First-principles data

ωB97M-V//r²SCAN+rVV10 run on surface-fluorinated monoclinic ZrO2(-111) (F coverage: 18.0 atoms/nm²), reaction Zr* + 4 F* + 3 Hacac(g) → Zr vacancy + ZrF(acac)3(g) + 3 HF(g) at a top Zr atom (originally bonded to 6 F; already out on the surface, 6.4 Å from its lattice site), surface: rebuilt, cell area: 1.33 nm² (remark: r2SCAN+rVV10 missed its lab check on which materials etch; the surface has many rebuilt forms, and lower ones may exist; the surface is metastable, as it has a lower form) finished: energy of the overall reaction per atom removed = 2.12 eV
RPBE//r²SCAN+rVV10 run on β-ZrF4 (-111) surface, reaction Zr* + 4 F* + 4 H2(g) → Zr vacancy + ZrH4(g) + 4 HF(g) at a top Zr atom (originally bonded to 6 F), 1.80 nm^2 surface supercell (remark: r2SCAN+rVV10 missed its lab check on which materials etch) finished: energy of the overall reaction per atom removed = 9.64 eV
HSE06-D3(BJ)//r²SCAN+rVV10 run on bulk solid phase of MnCl2 [R-3m], etch reaction MnCl2(s) + CNCH3(g) → MnCl2(CNCH3)(g) (remark: only r2SCAN+rVV10 has a lab check's verdict) finished: energy of the overall reaction per atom removed = 1.46 eV
r²SCAN+rVV10 run on CrF3(01-12) slab at its fivefold-coordinated site, reaction Cr* + 3 F* + 2 CH4(g) → Cr vacancy + CrF(CH3)2(g) + 2 HF(g) at a top Cr atom (originally bonded to 5 F), 1.27 nm^2 surface supercell (remark: this method missed its lab check on which materials etch; includes a rearrangement of the surface) finished: energy of the overall reaction per atom removed = 9.40 eV
rev-vdW-DF2//r²SCAN+rVV10 run on β-PbF2 (111) surface, reaction Pb* + 2 F* + 2 H2(g) → Pb vacancy + PbH2(g) + 2 HF(g) at a top Pb atom (originally bonded to 7 F), 1.35 nm^2 surface supercell (remark: r2SCAN+rVV10 missed its lab check on which materials etch; may include a rearrangement of the surface; the vacancy's form may be peculiar to r2SCAN+rVV10) finished: energy of the overall reaction per atom removed = 5.53 eV
rev-vdW-DF2//r²SCAN+rVV10 run on LaF3 (0001) surface, reaction La* + 3 F* + 3 iPrOH(g) → La vacancy + La(OiPr)3(g) + 3 HF(g) at a top La atom (originally bonded to 9 F), 1.33 nm^2 surface supercell (remark: r2SCAN+rVV10 missed its lab check on which materials etch) finished: energy of the overall reaction per atom removed = 7.15 eV
r²SCAN+rVV10 run on CuI(110), reaction Cu* + I* + 2 pyridine(g) → Cu vacancy + CuI(py)2(g) (py = pyridine) at a top Cu atom (originally bonded to 3 I), 1.52 nm² cell (remark: not checked against measurements; includes a rearrangement of the surface; the vacancy's form may be peculiar to r2SCAN+rVV10) finished: energy of the overall reaction per atom removed = 1.04 eV
RPBE//r²SCAN+rVV10 run on bulk CoCl2 [R-3m], etch reaction CoCl2(s) + 2 N2H4(g) → CoCl2(N2H4)2(g) (remark: only r2SCAN+rVV10 has a lab check's verdict; another spin state is close in energy) finished: energy of the overall reaction per atom removed = -0.96 eV
r²SCAN+rVV10 run on GaF3(01-12) slab at its fivefold-coordinated site, reaction Ga* + 3 F* + 3 HBr(g) → Ga vacancy + GaBr3(g) + 3 HF(g) at a top Ga atom (originally bonded to 5 F), 2.01 nm^2 surface supercell (remark: this method missed its lab check on which materials etch) finished: energy of the overall reaction per atom removed = 3.19 eV
ωB97M-V//r²SCAN+rVV10 run on amorphous HfF4, reaction Hf* + 4 F* + 3 CH3OH(g) → Hf vacancy + HfF(OCH3)3(g) + 3 HF(g) at a top Hf atom (originally bonded to 6 F), 1.39 nm² cell (remark: r2SCAN+rVV10 missed its lab check on which materials etch; one site of one small amorphous model) finished: energy of the overall reaction per atom removed = 4.29 eV
rev-vdW-DF2//r²SCAN+rVV10 run on β-ZrF4(100) with one extra ZrF4 unit, reaction Zr* + 4 F* + 2 H2O(g) → ZrF2(OH)2(g) + 2 HF(g) at the added Zr atom (originally bonded to 6 F), 1.54 nm^2 surface supercell (remark: r2SCAN+rVV10 missed its lab check on which materials etch) finished: energy of the overall reaction per atom removed = 2.39 eV
RPBE//r²SCAN+rVV10 run on Ni(111) with an adatom, reaction Ni* + 4 CO(g) → Ni(CO)4(g) at the added Ni atom (originally bonded to 3 Ni), 1.30 nm² cell (remark: not checked against measurements) finished: energy of the overall reaction per atom removed = -3.65 eV
rev-vdW-DF2//r²SCAN+rVV10 run on CdF2 (111) surface, reaction Cd* + 2 F* + 2 SiI4(g) → Cd vacancy + CdI2(g) + 2 SiFI3(g) at a top Cd atom (originally bonded to 7 F), 1.50 nm^2 surface supercell (remark: r2SCAN+rVV10 missed its lab check on which materials etch) finished: energy of the overall reaction per atom removed = 0.44 eV
r²SCAN+rVV10 run on fluorine-terminated rutile SnO2(110) at 9.3 F nm⁻², reaction Sn* + 4 F* + 4 iPrOH(g) → Sn vacancy + Sn(OiPr)4(g) + 4 HF(g) at a top Sn atom (originally bonded to 5 O and 1 F), 1.29 nm^2 surface supercell (remark: this method missed its lab check on which materials etch; sensitive to the slab's thickness) finished: energy of the overall reaction per atom removed = 6.95 eV
RPBE//r²SCAN+rVV10 run on α-AlF3(11-20), reaction Al* + 3 F* + 2 Ga(NMe2)3(g) → Al vacancy + AlF(NMe2)2(g) + 2 GaF(NMe2)2(g) at a top Al atom (originally bonded to 5 F), 1.39 nm^2 surface supercell (remark: r2SCAN+rVV10 missed its lab check on which materials etch) finished: energy of the overall reaction per atom removed = 2.52 eV
rev-vdW-DF2//r²SCAN+rVV10 run on bulk PdCl2 [Pnnm], etch reaction PdCl2(s) + CF3COOH(g) → PdCl(CF3COO)(g) + HCl(g) (remark: only r2SCAN+rVV10 has a lab check's verdict) finished: energy of the overall reaction per atom removed = 2.82 eV
HSE06-D3(BJ)//r²SCAN+rVV10 run on bulk solid phase of CuCl [F-43m], etch reaction CuCl(s) + NH3(g) → CuCl(NH3)(g) (remark: only r2SCAN+rVV10 has a lab check's verdict) finished: energy of the overall reaction per atom removed = 0.71 eV
r²SCAN+rVV10 run on bulk solid phase of CuBr [F-43m], etch reaction CuBr(s) + 2 CO(g) → CuBr(CO)2(g) finished: energy of the overall reaction per atom removed = -0.24 eV
rev-vdW-DF2//r²SCAN+rVV10 run on bulk solid phase of SrF2 [Fm-3m], etch reaction SrF2(s) + HCOOH(g) → SrF(HCOO)(g) + HF(g) (remark: only r2SCAN+rVV10 has a lab check's verdict) finished: energy of the overall reaction per atom removed = 3.85 eV
r²SCAN+rVV10 run on AgCl(100), reaction Ag* + Cl* + HBr(g) → Ag vacancy + AgBr(g) + HCl(g) at a top Ag atom (originally bonded to 4 Cl), 1.81 nm² cell (remark: this method missed its lab check on which materials etch; the whole slab distorted, so it may not be the real surface) finished: energy of the overall reaction per atom removed = 2.76 eV
r²SCAN+rVV10 run on bulk solid phase of NiF2 [P42/mnm], etch reaction NiF2(s) + H(Me2amd)(g) → NiF(Me2amd)(g) + HF(g) (Me2amd = N,N'-dimethylacetamidinate) finished: energy of the overall reaction per atom removed = 3.09 eV
RPBE//r²SCAN+rVV10 run on fluorinated (111) surface of cubic bixbyite In2O3, 3.4 F atoms/nm², reaction In* + 3 F* + 2 H2O(g) → In vacancy + InF(OH)2(g) + 2 HF(g) at a top In atom (originally bonded to 3 O and 3 F), 1.78 nm^2 surface supercell (remark: r2SCAN+rVV10 missed its lab check on which materials etch) finished: energy of the overall reaction per atom removed = 4.40 eV
ωB97M-V//r²SCAN+rVV10 run on bulk solid phase of LaCl3 [P63/m], etch reaction LaCl3(s) + 3 CH3SH(g) → La(SCH3)3(g) + 3 HCl(g) (remark: only r2SCAN+rVV10 has a lab check's verdict) finished: energy of the overall reaction per atom removed = 6.45 eV
RPBE//r²SCAN+rVV10 run on bulk FeF3 [R-3c], etch reaction FeF3(s) + 2 HCl(g) → FeFCl2(g) + 2 HF(g) (remark: only r2SCAN+rVV10 has a lab check's verdict) finished: energy of the overall reaction per atom removed = 0.60 eV
HSE06-D3(BJ)//r²SCAN+rVV10 run on BaF2 (111) surface, reaction Ba* + 2 F* + HCOOH(g) → Ba vacancy + BaF(HCOO)(g) + HF(g) at a top Ba atom (originally bonded to 7 F), 1.48 nm^2 surface supercell (remark: r2SCAN+rVV10 missed its lab check on which materials etch) finished: energy of the overall reaction per atom removed = 5.59 eV
RPBE//r²SCAN+rVV10 run on ScF3(100) slab at its fivefold-coordinated site, reaction Sc* + 3 F* + CH3CN(g) → Sc vacancy + ScF3(CH3CN)(g) at a top Sc atom (originally bonded to 5 F), 1.62 nm^2 surface supercell (remark: not checked against measurements; includes a rearrangement of the surface; the vacancy's form may be peculiar to r2SCAN+rVV10) finished: energy of the overall reaction per atom removed = 3.59 eV
HSE06-D3(BJ)//r²SCAN+rVV10 run on SnF4 (001) surface, reaction Sn* + 4 F* + 4 Zn(C2H5)2(g) → Sn vacancy + Sn(C2H5)4(g) + 4 ZnF(C2H5)(g) at a top Sn atom (originally bonded to 6 F), 1.65 nm^2 surface supercell (remark: r2SCAN+rVV10 missed its lab check on which materials etch) finished: energy of the overall reaction per atom removed = 2.06 eV
RPBE//r²SCAN+rVV10 run on bare (111) facet of Cu2O, reaction Cu* + HCl(g) + 2 pyridine(g) → Cu vacancy holding 1 H + CuCl(py)2(g) (py = pyridine) at a top Cu atom (originally bonded to 1 O), 1.24 nm^2 surface supercell (remark: not checked against measurements; its electronic state is in doubt) finished: energy of the overall reaction per atom removed = -1.02 eV
rev-vdW-DF2//r²SCAN+rVV10 run on bulk solid phase of CuO [P21/c], etch reaction CuO(s) + 2 HCl(g) + PMe3(g) → CuCl2(PMe3)(g) + H2O(g) (remark: only r2SCAN+rVV10 has a lab check's verdict; r2SCAN+rVV10 distorts this crystal's cell) finished: energy of the overall reaction per atom removed = -1.39 eV
r²SCAN+rVV10 run on α-Al2O3 (0001), clean surface, reaction Al* + 3 HCl(g) + N2H4(g) → Al vacancy holding 3 H + AlCl3(N2H4)(g) at a top Al atom (originally bonded to 3 O), 1.37 nm^2 surface supercell (remark: not checked against measurements) finished: energy of the overall reaction per atom removed = -3.20 eV
r²SCAN+rVV10 run on W(110) with an adatom, reaction W* + 4 CO(g) → W(CO)4(g) at the added W atom (originally bonded to 4 W), 1.77 nm² cell (remark: not checked against measurements) finished: energy of the overall reaction per atom removed = -1.99 eV
ωB97M-V//r²SCAN+rVV10 run on LiF (100) surface, reaction Li* + F* + THF(g) → Li vacancy + LiF(THF)(g) at a top Li atom (originally bonded to 5 F), 1.18 nm^2 surface supercell (remark: not checked against measurements) finished: energy of the overall reaction per atom removed = 3.18 eV